First-principles data

Calculations on the Zn vacancy (V_Zn) in wurtzite zinc oxide (charge -1, spin 1/2, about Cs symmetry, nucleus: Zn with 4 O at 1.96 to 1.99 Å, 3.55 Å from the atom with the most spin, mean of 2 alike) with r2SCAN on HSE06 geometries (remark: the isotropic part lacks core polarization) yield an isotropic hyperfine coupling constant of ⁶⁷Zn of -2.03 MHz and a ⁶⁷Zn dipolar hyperfine coupling T (A∥ = a_iso + 2T) of -0.02 MHz.